First-principles data

r2SCAN+U predicts that SrMnF5 [C2/c] has a hole effective mass at 12 degrees from the crystallographic c direction of 5.1 m₀, a valence-band hole effective mass at an angle of 12° to the reciprocal axis a* of 11 m₀ and a m*h,b of 46 m₀.

r2SCAN+rVV10 predicts that K2SrSnSe4 [I-42m] has a hole effective mass in the ab plane of 0.97 m₀ and an effective hole mass along the crystallographic c axis of 4.8 m₀.

r²SCAN predicts that NaYCr2O8 [I-4m2] has a hole effective mass in the ab plane of 4.0 m₀ and an effective hole mass along the crystallographic c axis of 9.9 m₀.

r²SCAN gives Y4Si3S12 [R3c] a hole effective mass in the ab plane of 2.4 m₀ and an effective hole mass along the crystallographic c axis of 2.6 m₀.